DFT results

| Crystal | Case | Theory | Remark | O 1s XPS binding energy shift (initial-state approximation) referenced to the mean of all O sites in the defect-free film [eV] | Initial-state chemical shift of the O 1s XPS binding energy from the same atom's defect-free value [eV] |
|---|---|---|---|---|---|
| amorphous In-Ga-Zn oxide (In:Ga:Zn = 2:3:1) | O atom (bonded to 4 In; 2.56 Å from the defect) at an O vacancy (charge +2; the missing O was bonded to 4 In; nearest metals In at 2.2 Å, In at 2.4 Å, In at 2.6 Å, Ga at 2.7 Å and In at 2.8 Å) | r2SCAN meta-GGA | not checked against measurements; a learned potential made the glass; without the cell's charged background, about 0.2 eV higher per unit of positive charge; with the core hole its sign may differ | 0.61 | 0.25 |
| amorphous InGaZnO_x (In/Ga/Zn molar ratio 1/1/2) | O atom (bonded to 2 Ga and 1 Zn; to 2 Ga without the defect; 2.87 Å from the defect) at an O vacancy with one H 4.8 Å away (charge -1; as H on metal; the missing O was bonded to 1 In and 2 Zn; the metals nearest to the vacant site are In at 1.4 Å, Zn at 2.0 Å, Zn at 2.5 Å, Zn at 3.1 Å and Zn at 3.3 Å) | r2SCAN meta-GGA | not checked against measurements; a learned potential made the glass; metals trap two of the electrons, and in HSE06 such forms are almost never as stable as charge +1; without the cell's charged background, about 0.2 eV higher per unit of positive charge; with the core hole its sign may differ | -0.18 | 0.26 |
| indium zinc oxide (amorphous, 1 In per 3 Zn) | O atom (bonded to 1 In and 3 Zn; 3.24 Å from the defect) at interstitial H (charge -1; as a hydroxyl; nearest metals Zn at 2.2 Å, Zn at 2.4 Å, Zn at 2.5 Å, Zn at 2.5 Å and Zn at 2.6 Å) | r2SCAN meta-GGA | not checked against measurements; a learned potential made the glass; it may ionize in a larger cell; metals trap two of the electrons, and in HSE06 such forms are almost never as stable as charge +1; without the cell's charged background, about 0.2 eV higher per unit of positive charge; with the core hole its sign may differ | -0.11 | -0.23 |
| indium gallium oxide (amorphous, 1 In per 5 Ga) | O atom (bonded to 1 In and 3 Ga; to 1 In and 2 Ga without the defect; 3.92 Å from the defect) at an O vacancy (charge +2; the missing O was bonded to 3 Ga; nearest metals Ga at 1.9 Å, Ga at 2.2 Å, Ga at 2.8 Å, Ga at 3.0 Å and Ga at 3.3 Å) | r2SCAN meta-GGA | not checked against measurements; a learned potential made the glass; includes a lasting rearrangement of the glass; without the cell's charged background, about 0.2 eV higher per unit of positive charge; with the core hole its sign may differ | -0.20 | -0.40 |